Simulation summary

Within PBEsol, a neutral P interstitial in ScNi2P2 in P-3m1 (30-atom cell) is found to have a density of states within about 0.4 eV of the Fermi level of 0.590 states/eV per atom.
Neutral B_i in tetragonal TiNbC2 in P4/mmm (relative to the pure elements, supercell of 32 atoms) was studied in PBEsol, where its defect formation energy equals 2.30 eV.
Within HSE12s, the (100) surface of tetragonal TaNb2Mo5 in I4/mmm (thickness t = 11.2 Å) (remark: doubtful: it includes the strain energy of another functional's geometry) is found to have a surface energy of 3.09 J/m2.
Within r2SCAN, cubic Nb in Im-3m is found to have a density of states within about 0.4 eV of the Fermi level of 1.392 states/eV per atom.
The (10-10) surface of InAl2P2As in P63mc (10.4 Å film) was studied in LAK (remark: doubtful: it includes the strain energy of another functional's geometry), where its surface energy equals 0.65 J/m2.
Within r2SCAN, La8Rh3Co in R-3m is found to have a lattice constant a of 8.440 Å and a lattice constant c of 18.43 Å.
Within BEEF-vdW, the (010) surface of MgZn3SeTe3 in Cm (10.7 Å film) is found to have an electron affinity of 3.82 eV.
Within SevenNet-0 (machine-learned potential), a neutral S vacancy (site 3 of 7) in ZrSn3S7Te in P3m1 (36-atom cell, from the pure elements) (remark: doubtful: it includes the strain energy of another functional's geometry) is found to have a defect formation energy of 1.01 eV.
trigonal NiCu5Al4 in P3m1 was studied in mTASK, where its density of states within about 0.4 eV of the Fermi level equals 0.420 states/eV per atom.
Within r2SCAN, hexagonal Fe6BGe2 in P-62m is found to have a density of states within about 0.4 eV of the Fermi level of 0.448 states/eV per atom, a spin polarisation near the Fermi level of -58.67 % and a largest spin moment on one atom of 2.490 μB.
tetragonal Rh4Zn3Sb in I4/mmm was studied in LDA, where its density of states within about 0.2 eV of the Fermi level equals 0.221 states/eV per atom.
monoclinic BaNbP2O8 in C2/m was studied in r2SCAN, where its lattice constant a equals 8.419 Å, its lattice constant b equals 5.320 Å and its lattice constant c equals 7.859 Å.